Calculated properties

Formula & Space group & System & Method & Radial distance R of the 3 nearest N atoms from Ni [Å] & Stretching force constant between nickel and each of its 3 nearest nitrogen atoms [eV/Å²] & Radial distance R of the 3 nearest Ga atoms from Ni [Å] & Stretching force constant between nickel and each of its 3 nearest gallium atoms [eV/Å²] & Nickel–nitrogen separation for the 4th to 6th closest neighbouring nitrogen atoms [Å] & k_stretch(Ni–N) for the 4th–6th nearest N [eV/Å²] \\
\hline
wurtzite GaN & P63mc, hexagonal & Ni(i), +2 charge state with 2 unpaired e⁻ & HSE & 2.06 & 5.1 & 2.28 & 9.8 & 2.36 & -0.3 \\